Simulation summary

tetragonal Na₂HgSiS₄ (I4̄2m), uniaxial strain ε = -3% along [110] by HSE -> lattice constant a 5.459 Å, lattice constant c 12.90 Å, density 3.483 g/cm³, mean distance to the nearest neighbour 2.328 Å, shortest distance from Na to its first shell of neighbours 2.716 Å, longest distance from Na to its first shell of neighbours 2.717 Å
MgCd2ZnTe4 (Pmm2) by PBEsol+U -> volume 32.2 Å³ per atom
Ga2IBr3 (Cm) by r²SCAN+D3(BJ) -> hole mass (harmonic mean over directions) 1.010 m_e, shear modulus (Hill average) 6.28 GPa, Young's modulus (Hill average) 15.78 GPa, highest zone-centre vibration of the computed cell 320.8 cm⁻¹, energy of mixing from GaI2 and GaBr2 in the C2/m structure 6.072 meV/atom, Poisson's ratio (Hill average) 0.258
cubic ZrSn₆ (Fm3̄m) by HSE (remark: doubtful: it includes the strain energy of another functional's geometry) -> formation energy -0.01 eV per atom
rhombohedral Ir₃Sn₂Pb (R32) by N12 -> volume 19.7 Å³ per atom
orthorhombic ordered Mg₀.₇₅Hg₀.₂₅S (Cmmm), sheared by +5.4% between the [100] and [010] axes by r²SCAN -> lowest optical phonon at the zone centre (negative if imaginary) 63.94 cm⁻¹
rock-salt AlN, uniaxial strain ε = +0.8% along [111] by HSE06+BSE -> refractive index at 589 nm with excitons 2.366 [experiment: unstrained AlN (P63mc): refractive index = 2.2]
Ti3Ta2NbFe3Ru3 (Cmm2) by r²SCAN (remark: without LO-TO splitting) -> highest zone-center phonon frequency 317 cm⁻¹
monoclinic ZrSeS₄ (P2/m) by HSE06+D3(BJ) -> lowest optical phonon at the zone centre (negative if imaginary) -151.6 cm⁻¹
orthorhombic InAl₂P₃ (Imm2), using the InAl₂As₃ cell parameters by GGA-PBEsol -> calculated band gap 1.37 eV
trigonal SnInPSe (P3m1) by LDA (remark: doubtful: it includes the strain energy of another functional's geometry) -> formation energy -0.20 eV per atom
Pt2Cu5Ni (I4/mmm), -2% biaxial strain in the (100) plane by r²SCAN+SOC (remark: doubtful: the average over energy may be far from the value at the Fermi level itself, and can even change the other way) -> density of states within about 0.2 eV of the Fermi level 0.701 states/eV per atom
cubic V₆ZnSb (Pm3̄) by PET-OMat-S (machine-learned potential) -> shear modulus (Hill average) 15.72 GPa, Young's modulus (Hill average) 45.55 GPa, elastic constant C11 188.2 GPa, elastic constant C12 127.4 GPa, elastic constant C44 9.78 GPa, Poisson's ratio (Hill average) 0.449
InGa3Al2As6 (Cm) by PET-OMAD-S (machine-learned potential) -> formation energy -0.32 eV per atom
orthorhombic CdAlInO₄ (Imma) by r²SCAN -> formation energy -2.16 eV per atom
B4 MgSe by GGA-PBEsol -> mean lattice thermal conductivity at 300 K 15.65 W/(m K), lattice thermal conductivity across the c axis at 300 K 14.71 W/(m K), lattice thermal conductivity along the c axis at 300 K 17.55 W/(m K), mean lattice thermal conductivity at 300 K with a single isotope of each element 16.67 W/(m K)